{"formula": "Ag2YInS4", "sg": "I-4", "xc": "LDA", "shear modulus (Hill average) [GPa]": 8.96, "Young's modulus (Hill average) [GPa]": 25.74, "elastic constant C11 [GPa]": 71.17, "elastic constant C12 [GPa]": 61.47, "elastic constant C13 [GPa]": 65.48}
{"formula": "WMo3Se8", "sg": "P-6m2", "xc": "rev-vdW-DF2", "volume [Å³ per atom]": 20.5}
{"formula": "SnSi11", "sg": "R3", "case": "(0001) in-plane biaxial strain of +1.5%", "xc": "LDA", "strain normal to the (0001) plane [%]": -0.522}
{"formula": "HfN", "sg": "P6_3/mmc", "case": "(0001) in-plane biaxial strain of -1%", "xc": "GGA-PBE", "lowest optical phonon at the zone centre (negative if imaginary) [cm⁻¹]": 127.2}
{"formula": "La2ScAlO6", "sg": "P-6m2", "xc": "r²SCAN", "mean electron mass [electron masses]": 1.00}
{"formula": "CrCl3", "case": "two-dimensional crystal, constrained to the CrBr3 lattice", "xc": "MACE-MPA-0 (machine-learned potential)", "remark": "without LO-TO splitting", "top optical phonon [cm⁻¹]": 319}
{"formula": "ScCu2AlO4", "sg": "C2/m", "xc": "SevenNet-l3i5+D3(BJ) (machine-learned potential)", "energy of formation [eV per atom]": -2.19}
{"formula": "AlB3N4", "sg": "P-6m2", "xc": "PBE+D3(BJ)", "lattice constant a [Å]": 2.704, "lattice constant c [Å]": 13.07, "density [g/cm³]": 2.316, "mean distance to the nearest neighbour [Å]": 1.561, "shortest distance from N to its first shell of neighbours [Å]": 1.561, "longest distance from N to its first shell of neighbours [Å]": 1.561}
{"formula": "Ca5V4NiO15", "sg": "P-3m1", "xc": "PBE+U", "net moment [μB per atom]": 0.00}
{"formula": "PdNiSi", "sg": "P3m1", "case": "uniaxial [1-100] strain of +1.5%", "xc": "GGA-PBEsol", "volume [Å³ per atom]": 12.6}
{"formula": "Ru2Pd2Si3Ge", "sg": "Pm", "xc": "GGA-PBE", "volume [Å³ per atom]": 14.5}
{"formula": "As2S3", "sg": "R-3m", "xc": "PBE+D3(BJ)", "density [g/cm³]": 4.127, "mean distance to the nearest neighbour [Å]": 2.522, "lattice constant a [Å]": 3.600, "lattice constant c [Å]": 26.46, "mean distance from the As site to its 6 nearest neighbours [Å]": 2.576, "lab value": "As2S3 (orpiment, P21/c): density 3.489 g/cm³"}